| formula | space group | system | method | result |
|---|---|---|---|---|
| Sc9Mg3O2 | P-3m1 | - | r2SCAN meta-GGA | net magnetization 0.00 Bohr magnetons per atom |
| RuNbB | Pmma | - | r2SCAN meta-GGA | V/N 12.2 Å³/atom |
| SnBeCu$_{2}$Se$_{4}$ | I-4 | Br at an interstitial site | the study of a defect (r²SCAN, against HSE06's band edges) | formation energy of the defect with the Fermi level at mid-gap, under growth conditions that favour it 3.38 eV; energy to form the interstitial from its elemental reservoir at a mid-gap Fermi level 2.30 eV |
| Y$_{2}$GeI$_{2}$ | R-3m | - | QSGW | calculated bandgap energy 0.78 eV |